First-principles data

[r²SCAN+rVV10] clean (0001) facet of Ru, reaction Hf(NMe2)4 → C8H23HfN4* + H* (by C-H scission; Hf(NMe2)4 = tetrakis(dimethylamido)hafnium) at a full inhibitor layer of aniline (bound by aniline → C6H6N* + ½ H2; 1.9 per nm²), lateral cell area: 1.57 nm² (remark: not checked against measurements): transition-state energy (relative to the separated reactants) = -0.77 eV, activation barrier (from the adsorbed state) = 0.38 eV, shift of the transition-state energy by the inhibitor (inhibited less uninhibited surface, each at its best site) = 2.80 eV, reaction energy (from the separated reactants to the adsorbed products) = -1.16 eV
[rev-vdW-DF2//r²SCAN+rVV10] amorphous HfO2 with 6.7×10¹⁴ OH/cm², reaction O-H* + AlMe2(OiPr) → O-AlMe(OiPr)* + CH4 (AlMe2(OiPr) = isopropoxodimethylaluminium), lateral cell area: 1.19 nm² (remark: r2SCAN+rVV10 missed its lab check on barriers; one patch of a glass that a learned potential made): transition-state energy (relative to the separated reactants) = -1.44 eV